Computed values

With r2SCAN+rVV10 with HSE06 band edges, we obtain for the cubic Ge (111)/cubic BAs (111)B heterojunction a VBO (film relative to the substrate) of 0.486 eV and a CBO (film relative to the substrate) of -0.598 eV. Calculations on face-centered cubic Pd (111) deposited on anosovite-type Ta3N5 (001) with r2SCAN+rVV10 with HSE06 band edges (remark: this method failed a lab check: a barrier's change between two metals on one substrate) yield a barrier height ΦBn of 0.731 eV and a barrier height ΦBp of 1.50 eV. Calculations on tetragonal ZnF2 (100)/cubic CaO (100) with r2SCAN+rVV10 yield a work of separation W_sep of 0.363 J/m^2, a minimum atom–atom distance between film and substrate of 2.47 Å and an interface dipole (ID) of 0.786 eV. With r2SCAN with HSE06 band edges, we obtain for In on an InP (100) substrate (remark: this method failed a lab check: a barrier's change between two contacts on one III–V crystal; this method failed a lab check: a barrier's change between two nitrides or other such compounds on Si or Ge) a barrier height ΦBn of 0.414 eV and a barrier height ΦBp of 0.922 eV. In experiments on In on InP, the Schottky barrier for electrons is 0.3 eV (n-type, approximate typical value). Calculations on the tetragonal Bi2O2Te (103)/rhombohedral SnSb2Te4 (0001) heterojunction with r2SCAN+rVV10 with HSE06 band edges yield a VBO (film relative to the substrate) of 0.132 eV and a CBO (film relative to the substrate) of 0.115 eV. Calculations on Y3CrC3 (Cmcm) with DFT-r2SCAN yield an enthalpy of formation of -0.42 eV atom⁻¹. With r2SCAN+rVV10, we obtain for Fm-3m Pt(110) on Pm-3n Mo3Ge(110) a work of separation W_sep of 6.30 J/m^2, a minimum atom–atom distance between film and substrate of 2.55 Å and a work function difference (film minus the substrate) of 1.45 eV. Calculations on I4/mmm Na2HgO2(001) on P42/mnm TiO2(100) with r2SCAN+rVV10 yield a work of separation W_sep of 0.333 J/m^2, a minimum atom–atom distance between film and substrate of 2.40 Å and an interface dipole (ID) of -1.72 eV. With r2SCAN+rVV10, we obtain for rhombohedral RbHoSe2 (10-11)/cubic Si (100) a work of separation W_sep of 0.912 J/m^2, a minimum atom–atom distance between film and substrate of 2.30 Å and an interface dipole (ID) of -1.93 eV. With r2SCAN+rVV10, we obtain for cubic InSb (110)/cubic CdTe (110) a work of separation W_sep of 0.893 J/m^2, a minimum atom–atom distance between film and substrate of 2.78 Å and an interface dipole (ID) of -0.120 eV. With r2SCAN+rVV10 with HSE06 band edges, we obtain for the orthorhombic LaGaO3 (110)/hexagonal BeO (0001)A heterojunction a VBO (film relative to the substrate) of 3.56 eV and a CBO (film relative to the substrate) of -0.531 eV. Calculations on ScTe3 (P21/m) with r2SCAN+rVV10 yield a cell volume per atom of 29.9 A^3/atom.